Computed values

compound; symmetry; system; theory; remark; substitutional energy [eV]
monoclinic Ge1 O6 Si2; C2; Sb substituting for Ge, site fraction 1/4; MACE-MPA-0 (machine-learned potential); -; 2.5
triclinic S1 Se1 W1; P-1; P substituting for Se (site 1 of 2), site fraction 1/8; DFT (PBEsol); doubtful: it includes the strain energy of another functional's geometry; 1.2
triclinic Hf1 N6 Zr5; P-1; Ti substituting for Zr (site 2 of 3), site fraction 1/10; r2SCAN meta-GGA; -; 0.4
rhombohedral Cl1 H1 Na2; R-3m; S substituting for Cl, in-plane biaxial strain of -0.8%, (0001) orientation (pseudocubic {111}), 1-in-7 substitution; DFT (PBEsol); -; 3.4
CaMnSi; P4/nmm; Ge substituting for Si, 1 in 8; SevenNet-0 (machine-learned potential); -; 0.0
hexagonal As1 Cr1 Ni1; P-62m; Ga substituting for As (next to 3 Cr and 6 Ni), site fraction 1/9; r2SCAN meta-GGA; doubtful: it includes the strain energy of another functional's geometry; 0.4
triclinic Ge1 Si1; P1; Al substituting for Si (site 3 of 6), site fraction 1/12; DFT-LDA; doubtful: it includes the strain energy of another functional's geometry; 0.6
tetragonal Ge1 Li2 S4 Sr1; I-42m; Al substituting for Ge, biaxial ε∥ = +0.8% on (001), doping level 1/4; DFT (PBEsol); doubtful: it includes the strain energy of another functional's geometry; -0.3